At the HSE06 hybrid DFT level, Cs1 Si1 (No. 15) shows a theoretical minimum vertical gap between the valence and conduction bands of 2.12 eV and a theoretical band gap with SOC of 2.12 eV.

According to HSE06 hybrid DFT, AgCd2GaSe2S2 (Cm) has a theoretical minimum vertical gap between the valence and conduction bands of 0.98 eV.

At the r2SCAN meta-GGA level, Nb4 Pb2 Ta19 (No. 87) shows a ΔEf of 0.04 eV per atom.

According to r2SCAN meta-GGA, Zr4Ru2N (Fd-3m) has a magnetic moment per atom of 0.00 μ_B/atom.

According to r2SCAN meta-GGA, Ba2In2Ta2O9 (P-3m1) has a shear elastic modulus of 91 GPa and a Young's modulus E of 232 GPa.

At the r2SCAN meta-GGA level, the (1 1 0) surface plane of Pt3 Sb4 Th3 (No. 220) (remark: on (110), C next to Th, H to Pt and Th) shows a r2SCAN dissociative adsorption energy of CH4 (adjacent fragments) of 0.21 eV.

According to r2SCAN meta-GGA, the (1 1 0) surface plane of Co1 La1 Si2 (No. 63) has a r2SCAN molecular adsorption energy of NH3 of -0.82 eV.

According to r2SCAN meta-GGA, Pt6 Sn1 Ti1 (No. 166) has a theoretical bandgap of 0.00 eV.